We ran rev-vdW-DF2 on Zn(C2H5)(dmap) adsorbed on Cu(111) (dmap: 1-dimethylamino-2-propoxide) and found that its shortest Zn-Cu distance (adsorbate Zn, surface Cu) is 2.58 Å, its shortest O-Cu distance (adsorbate O, surface Cu) is 2.02 Å, its d(Zn–C) in the adsorbate is 2.02 Å, its length of the longest C-C bond within the adsorbed species is 1.53 Å, its d(Zn–O) in the adsorbate is 2.02 Å and its d(C–O) in the adsorbate is 1.42 Å. We ran DFT-r2SCAN on interstitial O in a non-crystalline In-Ga-Zn mixed oxide (In:Ga:Zn = 10:1:1 by moles of metal) (charge -2, as an oxide ion, with O bonded to Zn at 2.03 Å, In at 2.17 Å, In at 2.35 Å, In at 2.38 Å) (remark: a learned potential made the glass) and found that its highest harmonic wavenumber of the defect with the host atoms frozen is 436 cm⁻¹ and its QTAIM charge of that O atom is -1.30 e. When the reaction cyclo[C(CCH)CHCH(O)CHCHCH]* → cyclo[C(CC)CHCH(O)CHCHCH]* + H* on Mo(111) is calculated with harmonic transition-state theory on r²SCAN+rVV10//rev-vdW-DF2 (remark: the same calculation in rev-vdW-DF2 missed its lab check on barriers), the log10 of the rate constant of the forward reaction in s⁻¹ at 200 °C is 11.4, the log10 of the rate constant of the forward reaction in s⁻¹ at 300 °C is 11.8, the log10 of the rate constant of the forward reaction in s⁻¹ at 400 °C is 12.0 and the common logarithm of the rate constant of the back reaction in s⁻¹ per site, at 300 °C and unit coverages is 5.0. When the loss of neutral Li from gas-phase Li(OH)⁺ to give OH⁺ is calculated with ωB97M-V//ωB97X-D3(BJ) (remark: not checked against measurements), the energy change on dissociation at 0 K is 8.61 eV. We ran r²SCAN+rVV10 on the reaction O-H* + Hf(MeCp)2Me(OMe) → O-Hf(MeCp)2(OMe)* + CH4 (Hf(MeCp)2Me(OMe) = methoxo(methyl)bis(methylcyclopentadienyl)hafnium) at a full inhibitor layer of bis(dimethylamino)dimethylsilane (bound by SiMe2(NMe2)2 + H* → SiC4H12N* + C2H7N; 1.7 per nm²), less one molecule per cell, on amorphous HfO2 with 6.7 OH/nm² (1.19 nm² supercell) (remark: a spectator ligand has slipped on or left its metal; one patch of a glass that a learned potential made) and found that its dTS(H–C), reacting atoms is 1.44 Å, its dTS(Hf–O), reacting atoms is 2.14 Å, its dTS(O–H), reacting atoms is 1.18 Å and its dTS(Hf–C), reacting atoms is 2.61 Å. We ran ωB97M-V/SMD//B3LYP-D4 with no outer waters on [NbO(H3SiO4)(OH)3(H2O)]⁻(aq) (distorted octahedral, singlet, ligand bound by 1 O, protonated at O ×3; ligand, in any protonation state: silicate) and found that its intrinsic atomic orbital (IAO) charge of the Nb atom is 1.81 e, its partial charge of the coordinated H3SiO4 group in the intrinsic atomic orbital basis is -0.69 e, its average intrinsic atomic orbital (IAO) charge per OH ligand is -0.50 e, its IAO atomic charge of the oxido ligand is -0.74 e, its net IAO charge on the coordinated water molecule is 0.12 e and its charge of the most positive hydrogen atom in the intrinsic atomic orbital basis is 0.425 e. We ran HSE06 + transition-state theory with a kT/h prefactor on a Ga dangling bond (backed by two As and one O) near the interface of Al2O3 on cation-terminated In0.5Ga0.5As(001) (0.5 Å into the In0.5Ga0.5As from interface 1, the upper cation-terminated (001) face of In0.5Ga0.5As against Al2O3, total charge +1, reaction: Ga-H + H in a bond of the channel → bare Ga + H2) (remark: one path at one site in one model; the bonds that change differ from those named; the products have a lower arrangement; not checked against measurements) and found that its log10 k_−1 (k_−1 in s⁻¹, reverse step, ZPE-corrected) at 125 °C is -0.6 and its log10 k_−1 (k_−1 in s⁻¹, reverse step, ZPE-corrected) at 400 °C is 5.2. We ran DFT-HSE06 on Ta on Zr's site in free-standing monolayer 1T-ZrSe2 (remark: a charge is only barely stable; such values missed their lab check) and found that its (0/-1) level relative to the valence band maximum is 1.18 eV, its (0/-1) level's depth below the conduction band minimum is 0.03 eV, its (0/-1) charge transition level relative to the vacuum level is -5.00 eV, its (-1/-2) level relative to the valence band maximum is 1.48 eV, its (-1/-2) level's depth below the conduction band minimum is -0.27 eV and its (-1/-2) charge transition level relative to the vacuum level is -4.70 eV. We ran PBEsol at r²SCAN's lattice on interstitial H next to interstitial H in hexagonal La2O3 (P-3m1) (charge +2, at a 4-fold site of O, C1 but nearly Cs symmetry, local vibrational mode: the 2nd highest of 6, shared by the defect's H and H) and found that its harm. freq. is 2843 cm⁻¹. We ran r²SCAN+rVV10//rev-vdW-DF2 on the reaction Ir(chd)* + O* → Ir(cyclo[CH2CHCHCHCHCH])* + OH* on Ir(211) (chd: 1,3-cyclohexadiene) (remark: the same calculation in rev-vdW-DF2 missed its lab check) and found that its barrier height from the separately adsorbed reactants is 1.56 eV. We ran ωB97X-D3(BJ) on the TS of the ligand exchange RhCl(PF3)2(g) + Al(CH3)3(g) → Rh(CH3)(PF3)2(g) + Al(CH3)2Cl(g) (reaction step 1 of 2 on the singlet potential energy surface) and found that its rhodium–chlorine distance for the bond that the reaction cleaves is 2.32 Å, its MBO(Rh–Cl) for the bond broken during the reaction is 0.83, its aluminum–carbon distance for the bond that the reaction cleaves is 2.16 Å, its MBO(Al–C) for the bond broken during the reaction is 0.49, its rhodium–carbon distance for the bond that the reaction forms is 2.18 Å and its MBO of the Rh–C bond that forms in the reaction is 0.67. We ran DFT-r2SCAN on an O atom (neighbours Ga at 1.86 Å (which has 3 O), Ga at 1.90 Å (5 O), Ga at 1.90 Å (4 O); 2.12 Å from the defect) at an O vacancy (charge +1; the missing O was bonded to 3 Ga; nearest metals Ga at 1.6 Å, Ga at 1.8 Å, Ga at 2.4 Å, Ga at 3.6 Å and Ga at 3.7 Å) in amorphous In-Ga-Zn oxide (In:Ga:Zn = 1:4:1) (remark: a learned potential made the glass; this form is never the stable one in HSE06) and found that its site-projected s spin magnetisation (PAW sphere) is 0.008 electrons and its p contribution to the atom's net spin in its projector augmented-wave (PAW) sphere is 0.055 electrons. When a Ga atom (neighbours O at 1.85, 1.86, 1.88 and 1.90 Å; nearest metal Ga at 2.77 Å; 3.15 Å from the defect) at an O vacancy (charge +2; the missing O was bonded to 3 Ga; nearest metals Ga at 2.1 Å, Ga at 2.6 Å, Ga at 2.7 Å, Ga at 3.1 Å and Ga at 3.4 Å) in amorphous In-Ga oxide (In:Ga = 1:5) is calculated with LAK ΔSCF on r²SCAN geometries (remark: not checked against measurements; a learned potential made the glass; includes a lasting rearrangement of the glass; without the cell's charged background, about 0.2 eV higher per unit of positive charge), the ΔBE(Ga 2p) relative to the Ga mean in the defect-free film is 0.54 eV. When the gas-phase reaction Al(N(CH3)2)2(CH3) → Al(N(CH3)2)2 + CH3 is calculated with a collision-limit estimate on CCSD(T)//PBE0-D3(BJ) with Lindemann falloff (remark: not checked against measurements), the log k upper limit (base 10, k in s⁻¹) at 300 °C and 100 Pa N2 is -14.0. When an O atom (bonded to 1 In, 1 Ga and 2 Zn; 2.58 Å from the defect) at interstitial H (charge -1; as H on metal; nearest metals Zn at 1.8 Å, In at 1.9 Å, Ga at 2.7 Å, In at 3.2 Å and Ga at 3.2 Å) in amorphous In-Ga-Zn oxide (In:Ga:Zn = 1:3:2) is calculated with DFT-r2SCAN (remark: such values missed their lab check; a learned potential made the glass; usually not the lowest form at this charge), the ¹⁷O quadrupolar coupling constant C_Q is 1.41 MHz and the electric-field-gradient (EFG) asymmetry η is 0.48. We ran transition-state theory on HSE06-D3(BJ)//r²SCAN+rVV10 on the reaction SiCl2(g) + H* → SiHCl2* (insertion in a surface bond) at a surface C atom on 4H-SiC(000-1) covered with H (0.98 nm² surface cell) (remark: not checked against measurements) and found that its log10 of the number of barrier crossings per second per free site from the gas at 1 Torr, 1100 °C is -2.6, its log10 of the number of barrier crossings per second per free site from the gas at 1 Torr, 1350 °C is -1.8, its log10 of the number of barrier crossings per second per free site from the gas at 1 Torr, 1600 °C is -1.1, its log10 of the rate constant in s⁻¹ from the adsorbed state at 1100 °C is 5.7, its log10 of the rate constant in s⁻¹ from the adsorbed state at 1350 °C is 6.7 and its log10 of the rate constant in s⁻¹ from the adsorbed state at 1600 °C is 7.5. When Si-Si bond breaking in SiH(GeH3)(SiH3)-SiH3 (cluster model of SiGe, etchant: HF, solvent: water) (3 additional explicit H₂O, etchant at 1 mol L⁻¹, associative reaction path) is calculated with LC-ωPBE-D3(BJ)/SMD//B3LYP-D4 (remark: this method missed its lab check; the change with temperature is unreliable), the log10 of the pseudo-first-order Eyring rate constant per bond in s⁻¹ at 80 °C and 1 mol/L etchant is -8.2. We ran LAK on Ca3Al2Ge2 (Immm) (r2SCAN structure, axes a < b < c) and found that its areal ballistic conductance for transport normal to the (001) plane is 0.0607 ×10¹⁵ S/m², its areal ballistic conductance for transport normal to the (100) plane is 0.259 ×10¹⁵ S/m², its areal ballistic conductance for transport normal to the (010) plane is 0.221 ×10¹⁵ S/m², its areal ballistic conductance for transport normal to the (110) plane is 0.251 ×10¹⁵ S/m², its areal ballistic conductance for transport normal to the (101) plane is 0.253 ×10¹⁵ S/m² and its areal ballistic conductance for transport normal to the (011) plane is 0.217 ×10¹⁵ S/m². We ran DD-PBE0 on HSE06 geometries on a defect pair of an oxygen monovacancy and an oxygen monovacancy (V_O–V_O) in monoclinic O2Zr (P2_1/c, monoclinic) (charge +1, spin 1/2, on the O site with 4 Zr at a mean 2.21 Å and the O site with 3 Zr at a mean 2.09 Å, about C1 symmetry, nucleus: Zr with 6 O at 2.05 to 2.18 Å, 4.14 Å from the atom with the most spin) (remark: hardly checked against measurements for such a metal; the orbital term is left out, and may be large; the isotropic part lacks core polarization) and found that its axial hyperfine parameter b of ⁹¹Zr (defined by A∥ = a + 2b) is -8.88 MHz. When a defect pair of a bismuth substitutional and a silicon self-interstitial (Bi_Si–Si_i) in diamond cubic Si (charge -1, atom: Bi with 7 Si at 2.52 to 3.24 Å, part of the defect) is calculated with HSE06 ΔSCF on r²SCAN geometries (remark: such values missed their lab check, which had only other elements; one k-point can split like atoms by about 0.3 eV; the frozen core may make Bi's shifts too large), the Bi 4f core-level shift with respect to Bi_Si in the +1 charge state is -1.90 eV. When the reaction O-H* + NbF5 → O-NbF4* + HF (first ligand exchange) on α-cristobalite SiO2(101) with a single-silanol surface concentration of 4.9 × 10¹⁴ cm⁻² (1.63 nm² supercell) is calculated with r²SCAN+rVV10 (remark: not checked against measurements), the energy of adsorption of the unreacted species (exothermic taken as negative) is -1.24 eV, the final-state energy with the by-product desorbed, referenced to the isolated reactants is -0.05 eV, the net energy change from isolated reactants to isolated products at the most favorable site examined is -0.62 eV, the pre-desorption reaction energy E_rxn (vs. separated reactants) is -1.08 eV and the desorption energy of the gas-phase product is 1.03 eV. We ran ωB97M-V without VV10//ωB97X-D3(BJ) on gaseous IrF3(NH2) (name: amidotrifluoroiridium) and found that its dipole moment is 4.59 D. When the gas-phase dissociative electron attachment e⁻ + SiMe2(OSiH3) → SiMe2⁻ + SiH3O is calculated with B2GP-PLYP-D3(BJ)//ωB97X-D3(BJ) (remark: not checked against measurements), the thermochemical reaction threshold ΔE(0 K) is 4.26 eV. When the reaction TaI5(g) + 7/3 [AlI3]2(g) + 7 H2(g) → Al3Ta(s) + 5/3 AlI3(g) + 14 HI(g) is calculated with optB88-vdW//rev-vdW-DF2 (remark: this method missed its lab check, putting depositions too far uphill), the ΔE_rxn (electronic) is 13.70 eV, the free energy of reaction, ΔGr, at 200 °C and a partial pressure of 1 bar for each gas is 9.33 eV, the free energy of reaction, ΔGr, at 300 °C and a partial pressure of 1 bar for each gas is 8.53 eV and the free energy of reaction, ΔGr, at 400 °C and a partial pressure of 1 bar for each gas is 7.75 eV.